First-principles data

| crystal | symmetry | case | functional | remark | result |
|---|---|---|---|---|---|
| Tb3Fe4Pb4 | #71 | - | DFT-PBE | - | E_form -0.01 eV atom⁻¹ |
| NiAsTe | #71 | - | PET-OMat-S (machine-learned potential) | doubtful: it relaxed to a cell whose proportions differ from the given one's by over 8% | E_form 0.02 eV atom⁻¹ |
| Ge2N2O | Cmc21 | -2% biaxial strain in the (010) plane | DFT-PBE | - | strain energy 8.220 meV atom⁻¹; mean in-plane normal stress in the tension-positive convention -4.295 GPa |
| ScBiSe2Te | #160 | - | optB88-vdW | - | E_form -1.05 eV atom⁻¹ |
| CoAg3 | Pmm2 | +3% uniaxial strain along [100] | EAM (force field) | - | strain energy 4.795 meV atom⁻¹; tension-positive uniaxial stress 3.015 GPa |
| PtCu2 | P-3m1 | - | DFT-PBE | - | volume per atom 13.5 Å³ per atom |
| CoCdSb2S2 | #6 | - | PET-OMat-S (machine-learned potential) | - | lowest ω_opt(Γ) (< 0 if imaginary) 63.61 cm⁻¹ |
| Sn3PtS7Se | R3m | -0.5% uniaxial strain along [0001] | DFT-PBEsol | - | volume per atom 22.9 Å³ per atom |